DFT results

| Formula | Case | Functional | Remark | Change in spin moment of the ferromagnetic slab upon adsorption [μB per molecule] |
|---|---|---|---|---|
| bare Co(0001) | ordered monolayer of the amine C18H39N (R-NH2 → RNH2*, R = octadecyl), 5.44 molecules per nm², 2 per cell | r2SCAN+rVV10 on rev-vdW-DF2 geometries | not checked against measurements; uncertain by about 0.2 μB | 0.0 |